Computed values

## Co at the Σ5 [001] symmetric tilt grain boundary with (210) boundary plane in fcc Cu, substitutional solute on the Cu site, 7.0 atoms nm⁻²
DFT (LDA) results
remark: the solute's site lies off the boundary plane
magnetic moment of the Co solute: 1.34 μB

## NiAl (CsCl prototype) with Al replaced by Co at the Σ5 [001](310) STGB, 3.86 at/nm² of solute
DFT (LDA) results
magnetic moment of the Co solute: 1.28 μB

## Co on the Ru site at the Σ3 (112)[1-10] symmetric tilt grain boundary of CsCl-type RuAl, 2.29 at/nm² of solute
DFT-PBEsol results
remark: the functionals differ on the solute's moment
magnetic moment of the Co solute: 0.93 μB

## Co at the symmetric tilt GB in hcp Ru with boundary plane (11-21) and tilt axis [1-100], substitutional solute on the Ru site, 1.19 atoms nm⁻²
DFT-PBEsol results
remark: the functionals differ on the solute's moment
magnetic moment of the Co solute: 0.64 μB